Calculated properties

Au(110) [Fm-3m]/SeO2(100) [P4_2/mbc] junction by r2SCAN+rVV10 (remark: this method failed a lab check: work of separation) → work of separation 0.517 J/m²
R-3 Mo3Te4(11-20) on P63/mmc MnAs(10-10) by r2SCAN+rVV10 → work of separation 0.467 J/m², shortest distance across 2.79 Å, contact potential 0.192 eV